Within r2SCAN meta-GGA, rhombohedral CaLaAlGeO$_6$ (R3, #146) is found to have a calculated density of 5.82 g/cc, a signed distance to the hull of all other phases (positive above) of 43 meV/atom and a cohesive energy E$_c$ of 6.09 eV/atom.
ZrCoGaAl4 (P4/mmm) was studied in r2SCAN meta-GGA, where its calculated density equals 4.91 g/cc, its signed distance to the hull of all other phases (positive above) equals 4 meV/atom, its cohesive energy E$_c$ equals 4.44 eV/atom and its DOS at the Fermi level equals 0.27 per eV per atom.
Within r2SCAN meta-GGA, triclinic Sc$_2$VO$_4$ (P-1, #2) is found to have a calculated density of 4.32 g/cc, a signed distance to the hull of all other phases (positive above) of 62 meV/atom and a cohesive energy E$_c$ of 6.78 eV/atom.
Within r2SCAN meta-GGA, hexagonal Y$_3$Hf$_2$Ge$_3$ (P6$_3$/mcm, #193) is found to have a calculated density of 7.85 g/cc, a signed distance to the hull of all other phases (positive above) of 86 meV/atom, a cohesive energy E$_c$ of 5.38 eV/atom and a DOS at the Fermi level of 0.73 per eV per atom.
tetragonal RhTiVO$_6$ (P-42$_1$m, #113) was studied in r2SCAN meta-GGA, where its calculated density equals 5.34 g/cc, its signed distance to the hull of all other phases (positive above) equals 40 meV/atom and its cohesive energy E$_c$ equals 5.84 eV/atom.
NaY2S3 (Immm) was studied in r2SCAN meta-GGA, where its calculated density equals 3.81 g/cc, its signed distance to the hull of all other phases (positive above) equals 10 meV/atom, its cohesive energy E$_c$ equals 5.21 eV/atom and its DOS at the Fermi level equals 0.28 per eV per atom.
orthorhombic TiMoGa$_6$ (Cmmm, #65) was studied in r2SCAN meta-GGA, where its calculated density equals 7.74 g/cc, its signed distance to the hull of all other phases (positive above) equals 22 meV/atom, its cohesive energy E$_c$ equals 3.69 eV/atom and its DOS at the Fermi level equals 0.25 per eV per atom.
Within r²SCAN+U+rVV10, tetragonal VMoO$_5$ (P4/n, #85) is found to have a calculated density of 4.25 g/cc and a signed distance to the hull of all other phases (positive above) of 21 meV/atom.